{"formula": "CGe2Si2", "sg": "R3m", "xc": "LDA", "remark": "doubtful: it includes the strain energy of another functional's geometry", "E_form [eV per atom]": 0.42}
{"formula": "Ba3NAs", "sg": "P63/mmc", "xc": "HSE06", "volume per atom [Å3/atom]": 30.6}
{"formula": "V2Ag3Zn", "sg": "P4/mmm", "xc": "PET-OMAD-S (machine-learned potential)", "remark": "not the ground state; without LO-TO splitting", "ω_max(Γ) [cm-1]": 240}
{"formula": "Sr2IrZn", "sg": "R3m", "xc": "HSE06", "density of electronic states g(E) within roughly 0.2 eV on either side of the Fermi level [states/eV per atom]": 0.598}
{"formula": "Sc3VO4Br4", "sg": "Fmm2", "xc": "HSE06+D3(BJ)", "volume per atom [Å3/atom]": 19.0}
{"formula": "MoPt2Co", "sg": "P4/mmm", "xc": "r2SCAN", "mass density [g/cm³]": 15.80, "mean nearest-neighbor separation [Å]": 2.698, "cell parameter a [Å]": 2.713, "unit cell dimension c [Å]": 7.784, "mean distance between the cobalt site and the 12 closest atoms [Å]": 2.700}
{"formula": "delta-Sb2Te", "case": "(10-10)-plane biaxial strain: +1.5%, cell clamped out of plane", "xc": "LDA+SOC", "computed energy gap [eV]": 0.00}
{"formula": "Rh2ZnIn", "sg": "P4/mmm", "case": "biaxially strained by +1% in the (110) plane", "xc": "PBEsol", "volume per atom [Å3/atom]": 14.8}
{"formula": "2H-SnS2", "sg": "P-3m1", "case": "biaxially strained by -0.8% in the (10-10) plane", "xc": "HSE06+D3", "volume per atom [Å3/atom]": 23.0}
{"formula": "BaPt2In2", "sg": "I4/mmm", "case": "P = 3 GPa", "xc": "SG4", "density of electronic states g(E) within roughly 0.2 eV on either side of the Fermi level [states/eV per atom]": 0.566}
{"formula": "IrAl5", "sg": "Pmmm", "case": "+2.4% biaxial strain in the (010) plane, other dimensions held", "xc": "HISS", "remark": "without LO-TO splitting", "ω_max(Γ) [cm-1]": 399}
{"formula": "PbGe2Si5", "sg": "P3m1", "xc": "PET-OMat-S (machine-learned potential)", "volume per atom [Å3/atom]": 23.4}
{"formula": "KSrSCl", "sg": "R3m", "xc": "r2SCAN", "electron band mass [mₑ]": 0.40}
{"formula": "Co2AgAl", "sg": "P3m1", "case": "[1-100] axis strained uniaxially by +2%", "xc": "r²SCAN+rVV10", "density of electronic states g(E) within roughly 0.2 eV on either side of the Fermi level [states/eV per atom]": 0.444, "⟨v_F⟩ [10⁵ m/s]": 4.189, "spin polarisation in the vicinity of the Fermi level [%]": -37.70, "highest spin magnetic moment among all atomic sites [μ_B]": 2.093}
{"formula": "CaSn2Te3", "sg": "P-3m1", "xc": "MACE-MPA-0 (machine-learned potential)", "C44 [GPa]": 31.66, "Hill-averaged Poisson ratio": 0.263, "polycrystalline longitudinal sound velocity [km s⁻¹]": 3.454, "S-wave velocity of the polycrystalline material [km s⁻¹]": 1.960, "Debye characteristic temperature from elastic data [K]": 201.7}
{"formula": "ScZrV2Sb2", "sg": "I4mm", "xc": "WC", "density of electronic states g(E) within roughly 0.2 eV on either side of the Fermi level [states/eV per atom]": 0.570}
{"formula": "InCl", "sg": "Cmcm", "case": "biaxially strained by -0.75% in the (001) plane", "xc": "r2SCAN", "cell parameter a [Å]": 4.264, "lattice parameter b [Å]": 12.27, "unit cell dimension c [Å]": 4.477, "mass density [g/cm³]": 4.260, "mean nearest-neighbor separation [Å]": 2.812, "min. Cl–1NN distance [Å]": 2.812, "observed": "unstrained InCl (red, Cmcm): density = 4.18 g/cm³ (298 K)"}
{"formula": "V3MoO6", "sg": "R3", "xc": "LDA+U", "remark": "doubtful", "magnetic moment per atom [Bohr magnetons per atom]": 0.30}
{"formula": "MgLu2HfO6", "sg": "R-3", "xc": "MACE-MPA-0 (machine-learned potential)", "volume per atom [Å3/atom]": 12.8}
{"formula": "SrZn2Ga3", "sg": "P6/mmm", "xc": "PET-OMat-S (machine-learned potential)", "incompressibility [GPa]": 47}
{"formula": "CaMg2CdO4", "sg": "Cmmm", "xc": "r²SCAN+D3(BJ)-ATM", "total (electronic + ionic) dielectric constant": 32.1}
{"formula": "MgHgSe2", "sg": "P-4m2", "case": "+2.4% biaxial strain in the (001) plane", "xc": "HSE06", "volume per atom [Å3/atom]": 28.1}
{"formula": "TiRuAl2", "sg": "F-43m", "xc": "LDA", "computed energy gap [eV]": 0.43}
{"formula": "TaWGeSi3", "sg": "P4mm", "case": "biaxially strained by -1.6% in the (100) plane", "xc": "r2SCAN", "density of electronic states g(E) within roughly 0.2 eV on either side of the Fermi level [states/eV per atom]": 0.216, "strain-induced change in total energy [meV per atom]": 9.296, "direction-averaged in-plane stress σ_ip (positive for tension) [GPa]": -6.950}
{"formula": "AgMg2GaO4", "sg": "I-42m", "case": "[001]–[100] shear strain: +3.38%", "xc": "SOGGA", "strain-induced change in total energy [meV per atom]": 2.146, "shearing stress (τ) [GPa]": 1.666}
{"formula": "CuGaC4P4", "sg": "P-43m", "xc": "HSE06", "computed energy gap [eV]": 3.99}
{"formula": "KRbCu2ZrTe4", "sg": "P2", "xc": "r2SCAN", "volume per atom [Å3/atom]": 31.5}
{"formula": "CaSiPAs", "sg": "I212121", "xc": "PBEsol", "volume per atom [Å3/atom]": 22.2}
{"formula": "BaNi2P2", "sg": "I4/mmm", "case": "+2.4% biaxial strain in the (001) plane", "xc": "r2SCAN", "volume per atom [Å3/atom]": 18.8}
{"formula": "CdInAlSe3Te", "sg": "P1", "xc": "HISS", "computed energy gap [eV]": 2.46}
{"formula": "SrCu2Te2", "sg": "I4/mmm", "case": "[100] axis strained uniaxially by -2.4%", "xc": "r2SCAN", "strain-induced change in total energy [meV per atom]": 4.241, "tension-positive uniaxial stress [GPa]": -2.342}
{"formula": "WReTeSe3", "sg": "Pmn21", "xc": "rVV10", "computed energy gap [eV]": 0.00}